Computed values

We ran r²SCAN on an In atom (bonded to 5 O; 2.80 Å from the defect) at an O vacancy (charge +2; the missing O was bonded to 3 In and 1 Ga; nearest metals In at 2.0 Å, In at 2.2 Å, Ga at 2.8 Å, In at 2.8 Å and In at 3.5 Å) in amorphous InGaZnO4 (cooled at 270 K/ps) (remark: such values missed their lab check, which had only other elements; a learned potential made the glass; the structure isn't a minimum in HSE06; includes a lasting rearrangement of the glass) and found that its C_Q(¹¹⁵In) is 322 MHz and its asymmetry parameter of the nuclear quadrupole interaction is 0.40.